Calculated properties

Task: estimate the r²SCAN on HSE06 geometries result for the C-Ga pair (CN–GaAl) in aluminum nitride (charge +1, spin 1, about C1 symmetry, nucleus: Al with 3 N at 1.85 to 1.89 Å and 1 C at 1.98 Å, 1.98 Å from the atom with the most spin).
Answer: ²⁷Al quadrupolar coupling constant -4.00 MHz and site spin magnetisation (Voronoi-cell integration) 0.010 electrons

Q: What does DD-PBE0 on HSE06 geometries give for the Ga-Mg pair (GaAl–MgAl) in theta-aluminum oxide (charge 0, spin 1/2, on the Al site with 4 O at a mean 1.77 Å and the Al site with 6 O at a mean 1.93 Å, about C1 symmetry, nucleus: Al with 4 O at 1.73 to 1.82 Å, 1.82 Å from the atom with the most spin) (remark: HSE06, which gave the structure, may spread the hole too far)?
A: The ²⁷Al quadrupolar coupling constant is 10.6 MHz and the site spin magnetisation (Voronoi-cell integration) is -0.003 electrons.